Simulation summary

- Sr2CsBr5 (space group Immm, orthorhombic): r2SCAN+rVV10 bulk modulus 22 GPa
- Na2CmF6 (space group P-3, trigonal): r2SCAN other spins edge below the valence band top 0.73 eV, other spins edge above the conduction band bottom 3.07 eV
- PdLa2Si2 (space group C2/m, monoclinic): r2SCAN mean Bader charge (La) 1.47 e, mean Bader charge (Pd) -1.06 e, mean Bader charge (Si) -0.94 e
- InTlS (space group P21/m, monoclinic): r2SCAN+rVV10 mean Bader charge (Tl) 0.41 e, mean Bader charge (In) 0.63 e, mean Bader charge (S) -1.04 e
- Ra2FeHP4O14 (space group P1, triclinic): r2SCAN+U electron density of states mass 32 m_e, effective density of conduction states at 300 K 4.5e+21 per cm³, distance to the next conduction band of its spin 0.02 eV, hole mass 16 m_e, hole density of states mass 14 m_e, effective density of valence states at 300 K 1.3e+21 per cm³
- Cu9Mg2La (space group P63/mmc, hexagonal): r2SCAN energy of formation -0.15 eV per atom
- SnGaAu2Sr (space group P4/nmm, tetragonal): r2SCAN permittivity at 633 nm (ε1) -12, permittivity at 633 nm (ε2) 18
- Rh6Fe5Ge (space group P2/m, monoclinic): r2SCAN net moment 1.77 μB per atom
- YAg2KCl6 (space group R3, rhombohedral): r2SCAN+rVV10 volume 26.6 Å³ per atom
- cubic perovskite HgCsF3 (space group Pm-3m, cubic): r2SCAN shear modulus 19.0 GPa, Young's modulus 51.6 GPa, Poisson ratio 0.36, density 6.72 g/cm³, hydrostatic bulk modulus 60.3 GPa, universal anisotropy index 0.57
- YbPd2Si2 (space group I4/mmm): r2SCAN interband ε2 (3 eV) 6.3, interband ε2 (5 eV) 7.0
- Ir2BaB2 (space group Fddd, orthorhombic): r2SCAN unscreened plasma energy of free electrons 2.45 eV, least unscreened plasma energy over polarisations 2.29 eV, lowest plasmon 13.05 eV, sunlight absorbed by an opaque piece 56 %, daylight through a 10 nm film 30 %, width of hyperbolic range 0.00 eV